Simulation summary

## *Al(CH3CH(CH2)CH3)3Cl → *Al(CH3CH(CH2)CH3)3 + *Cl on γ-TiAl(110) (Al-terminated)
harmonic transition-state theory on optB88-vdW//rev-vdW-DF2 results
remark: the same calculation in rev-vdW-DF2 missed its lab check on barriers
lg(k_fwd/s⁻¹) at 200 °C: 6.5
lg(k_fwd/s⁻¹) at 300 °C: 7.8
lg(k_fwd/s⁻¹) at 400 °C: 8.7
300 °C reverse rate constant per site at unit coverages, log10(k/s⁻¹): 11.5

## reaction star-C4* → CCC* + C* on Si-terminated IrSi(011) (axes b < a < c), star-C4: three bare carbon atoms around a fourth
harmonic transition-state theory on optB88-vdW//rev-vdW-DF2 results
remark: the same calculation in rev-vdW-DF2 missed its lab check on barriers
lg(k_fwd/s⁻¹) at 200 °C: 1.5
lg(k_fwd/s⁻¹) at 300 °C: 3.6
lg(k_fwd/s⁻¹) at 400 °C: 5.1
300 °C reverse rate constant per site at unit coverages, log10(k/s⁻¹): 6.1